reaction cyclo[C(CH2CH3)CH2CH2CHCH]* → EtCpH* + H* on Ru(10-11), EtCpH: 1-ethylcyclopentadiene; r2SCAN+rVV10//rev-vdW-DF2 (remark: not checked against measurements); reaction energy for separately adsorbed reactants and products: -0.74 eV